First-principles data

Formula	Space group	Case	Functional	Remark	Result	expt.
Mg3AlGaO6	R3m	-	DFT (LDA)	doubtful: it includes the strain energy of another functional's geometry	energy of formation -2.80 eV per atom	-
BeTe	F-43m	-1.2% biaxial strain in the (110) plane	DFT-r2SCAN	-	calculated band gap 2.21 eV	unstrained BeTe (F-43m): band gap 2.8 eV
Ni1 Se1	Fm3̄m, cubic	-	SCAN+rVV10	-	energy of formation -0.17 eV per atom	Ni1 Se1 (phase not stated): formation enthalpy -0.38811 eV/atom
ZrTi3Se8	Cm	-	AM05	doubtful: it includes the strain energy of another functional's geometry	energy of formation -1.06 eV per atom	-